DFT results

crystal	symmetry	theory	magnetic moment per atom [μB/atom]
MgHg2CdS4	I-42m	r²SCAN+rVV10	0.0